DFT results

monoclinic In2Zr2Se3S3 (Pm)
functional: PBEsol
θD from elastic constants: 221.2 K

tetragonal Y2OS2 (P4/nmm), in the Bi2OS2 lattice
functional: r2SCAN+D3(BJ)
elastic constant C33: 112.2 GPa
elastic constant C44: 7.44 GPa
polycrystalline Poisson's ratio ν (Hill average): 0.330

trigonal MgBeCd2Te4 (P3m1)
functional: PBEsol
bulk modulus B0: 42 GPa

rhombohedral Ga4Al2PSb5 (R3), (10-10) biaxial strain, ε = -1.5%
functional: HSE06
c: 20.71 Å
volumetric mass density: 5.017 g cm⁻³
mean nearest-neighbour distance: 2.524 Å
smallest first-neighbour distance of antimony: 2.597 Å
first-shell Sb bond distance (max.): 2.683 Å
strain perpendicular to the (10-10) plane: 0.881 %

cubic ZrAgZn2 (Fm-3m)
functional: PBEsol
density of states N(E) averaged over approximately EF ± 0.2 eV: 0.453 states/eV per atom
mean Fermi velocity ⟨vF⟩: 5.064 10⁵ m/s
G_VRH: 45.72 GPa
Hill-averaged Young's modulus: 121.7 GPa
elastic constant C11: 158.2 GPa
elastic constant C12: 100.6 GPa

tetragonal CaZn3In (I4mm), (100) biaxial strain, ε = +1%
functional: PBEsol
computed band gap Eg: 0.0 eV

Zr6FeAl2 (P-62m)
functional: LDA
density of states N(E) averaged over approximately EF ± 0.2 eV: 1.133 states/eV per atom

tetragonal Ba2RuN2 (I4/mmm)
functional: r2SCAN
a-axis length: 4.166 Å
c: 13.07 Å
volumetric mass density: 5.912 g cm⁻³
mean nearest-neighbour distance: 2.251 Å